Ga2Pd9Ta (space group P4/mmm), mercury substituting for gallium, 1-in-8 replacement
functional: DFT-HSE06
density of electronic states g(E) within roughly 0.4 eV on either side of the Fermi level: 0.287 states/eV per atom